Ba3Ti2O7 in Fmm2, orthorhombic, neutral Ba monovacancy, site 8c at 0 0.18 0.0, Ba-rich; r²SCAN; formation energy E_f: 8.68 eV
Ba2CaB6O12 in R-3, neutral B vacancy, B-rich; r²SCAN; formation energy E_f: 9.13 eV
stannite Cu2HgSiTe4 in I-42m, neutral Cu vacancy, Cu-rich; r2SCAN+rVV10; formation energy E_f: 0.04 eV
ZnTa2(P2O7)3 in P2_1/c, monoclinic, neutral Zn monovacancy, Zn-rich; r²SCAN; formation energy E_f: 9.27 eV
Zn4B6O12Se in I-43m, cubic, neutral Se monovacancy, Se-rich; r²SCAN; formation energy E_f: 4.35 eV
triple perovskite barium nickel niobate, neutral Ba monovacancy, site 2d at 1/3 2/3 0.34, Ba-rich; r2SCAN+U; formation energy E_f: 9.67 eV
ZnNiCr4S8 in F-43m, cubic, neutral Cr monovacancy, Cr-rich; r²SCAN; formation energy E_f: 4.90 eV
Ba2BiInS5 in Cmc21, neutral Bi vacancy, Bi-rich; r2SCAN+rVV10; formation energy E_f: 3.57 eV
ilmenite-type LiNbO3 in R-3, neutral O vacancy, O-rich; r²SCAN; formation energy E_f: 5.82 eV
Y2OS2 in P2_1/c, monoclinic, neutral S monovacancy, site 4e at 0.42 0.22 0.47, S-rich; r²SCAN; formation energy E_f: 4.70 eV
LaAl2Ge2 in P-3m1, neutral Ge vacancy, Ge-rich; r²SCAN (remark: ends as Al on Ge's site beside a vacancy of Al); formation energy E_f: 1.71 eV
Ag3CuIn4Te8 in P-4, neutral In vacancy, site 2g at 0 0.5 0.75, In-rich; r2SCAN+rVV10; formation energy E_f: 2.48 eV
BaAlGe in P-6m2, hexagonal, neutral Ge monovacancy, Ge-rich; r²SCAN (remark: ends as Al on Ge's site beside a vacancy of Al); formation energy E_f: 2.19 eV
RuIrO4 in Cmmm, orthorhombic, neutral Ru monovacancy, Ru-rich; r²SCAN; formation energy E_f: 4.56 eV
ScMn6Sn6 in P6/mmm, neutral Mn vacancy, Mn-rich; r²SCAN; formation energy E_f: 0.71 eV
FeCoAl12 in Amm2, neutral Al vacancy, site 4c at 0.35 0 0.39, Al-rich; r²SCAN; formation energy E_f: 0.08 eV
RuIr3O8 in Immm, orthorhombic, neutral Ru monovacancy, Ru-rich; r²SCAN; formation energy E_f: 4.76 eV
cubic TiS2 in Fd-3m, neutral Ti vacancy, Ti-rich; r²SCAN; formation energy E_f: 6.22 eV
Ag2Ga2SeS3 in C2, neutral Ag vacancy, Ag-rich; r²SCAN; formation energy E_f: 0.93 eV
ZrSi2-type hafnium disilicide, neutral Hf monovacancy, Hf-rich; r²SCAN; formation energy E_f: 3.09 eV
AgS2O6F2 (silver(II) fluorosulfate) in P2_1/c, monoclinic, neutral O monovacancy, site 4e at 0.15 0.12 0.91, O-rich; r²SCAN; formation energy E_f: 1.89 eV
β-PbO in Pbcm, neutral O vacancy, O-rich; r2SCAN+rVV10; formation energy E_f: 3.60 eV
Ge8Te7Se in R3m, rhombohedral, neutral Ge monovacancy, site 9b at 0.16 0.84 0.83, Ge-rich; r2SCAN+rVV10; formation energy E_f: 0.12 eV
L12 Ni3Ge, neutral Ge monovacancy, Ge-rich; r²SCAN; formation energy E_f: 2.93 eV
rhombohedral C3S, neutral O monovacancy, site 3a at 0 0 0.16, O-rich; r²SCAN (remark: Another defect let the crystal relax to a form that is 6 meV per atom lower, so the crystal is unstable at 0 K, and these numbers are for the undistorted form); formation energy E_f: 5.83 eV
CaCu3Co4O12 in Im-3, neutral O vacancy, O-rich; r2SCAN+U; formation energy E_f: 1.76 eV
β-distrontium silicate in P2_1/c, monoclinic, neutral Si monovacancy, Si-rich; r²SCAN; formation energy E_f: 12.38 eV
TiVO4 in C2/m, monoclinic, neutral O monovacancy, site 4i at 0.13 0 0.51, O-rich; r2SCAN+U; formation energy E_f: 3.99 eV
BiNiO3 (bismuth nickel oxide) in P2_1/m, monoclinic, neutral O monovacancy, site 2e at 0.85 0.25 0.03, O-rich; r2SCAN+U; formation energy E_f: 1.23 eV
Rb2TiF6 (rubidium hexafluorotitanate(IV)) in P6_3mc, hexagonal, neutral F monovacancy, site 6c at 0.48 0.52 0.96, F-rich; r²SCAN; formation energy E_f: 5.38 eV
CrIr3 in Pm-3m, cubic, neutral Cr monovacancy, Cr-rich; r²SCAN; formation energy E_f: 3.22 eV
CaIrO3 (calcium iridate) in Cmcm, orthorhombic, neutral O monovacancy, site 8f at 0 0.37 0.55, O-rich; r²SCAN; formation energy E_f: 3.53 eV